Simulation summary

formula  case  method  remark  result
amorphous InGaZnO4 of low density (5.53 g/cm³)  O atom (bonded to 1 In, 1 Ga and 1 Zn; 3.42 Å from the defect) at an O vacancy (charge +2; the missing O was bonded to 2 In and 1 Ga; nearest metals In at 2.2 Å, Ga at 2.3 Å, In at 2.4 Å, In at 3.3 Å and Ga at 3.6 Å)  LAK on r²SCAN geometries  such values missed their lab check; a learned potential made the glass  ¹⁷O C_Q 5.02 MHz
amorphous Ga-Zn-O with Ga:Zn = 2:1  O atom (bonded to 2 Ga and 1 Zn; 2.74 Å from the defect) at interstitial H (charge -1; as H on metal; nearest metals Ga at 1.6 Å, Ga at 2.1 Å, Ga at 2.9 Å, Zn at 3.1 Å and Zn at 3.2 Å)  DFT (r2SCAN)  such values missed their lab check; a learned potential made the glass; usually not the lowest form at this charge; includes a lasting rearrangement of the glass; the sign means little, as η is near 1  ¹⁷O C_Q -5.19 MHz; ηQ 0.96
amorphous In-Ga-Zn oxide (In:Ga:Zn = 3:1:1)  O atom (bonded to 1 In and 2 Ga at 1.88 to 2.05 Å), defect-free, quenched sample 1  r²SCAN with semicore states  such values missed their lab check; a learned potential made the glass  ¹⁷O C_Q 3.33 MHz